First-principles data

r2SCAN gives ZnWSiN4 (Pna21) a net spin moment of 0.0 μB per atom.
r²SCAN+rVV10 predicts that Co2NbTe6 (P-3m1) (remark: the magnetic order is undecided) has a net spin moment of 0.0 μB per atom.
r2SCAN gives cubic NaSrTiRuO6 (F-43m) a net spin moment of 0.0 μB per atom.
r2SCAN gives hexagonal rhenium iridium nitride Re3IrN (P-6m2) a net spin moment of 0.0 μB per atom.
r2SCAN predicts that Sr3LaWN5 (P21/c) has a net spin moment of 0.0 μB per atom.
r²SCAN+rVV10 gives tetragonal cobalt gallium niobium sulfide CoGaNbS4 (P-4m2) (remark: the magnetic order is undecided) a net spin moment of 0.1 μB per atom.
HSE06 gives orthorhombic cesium cobalt oxide Cs2CoO3 (Cmcm) a net spin moment of 0.0 μB per atom.
r2SCAN gives monoclinic barium gallium silicide BaGa5Si3 (Cm) a net spin moment of 0.0 μB per atom.
r²SCAN+rVV10 predicts that LaMnFeCrN4 (Pmm2) has a net spin moment of 0.0 μB per atom.
r²SCAN+rVV10 predicts that monoclinic Ti2VSiP5 (P21/c) has a net spin moment of 0.0 μB per atom.
r2SCAN predicts that orthorhombic intermetallic TiMn2Rh (Cmcm) has a net spin moment of 0.0 μB per atom.
r2SCAN predicts that tetragonal zirconium technetium oxide ZrTcO4 (I41md) has a net spin moment of 0.0 μB per atom.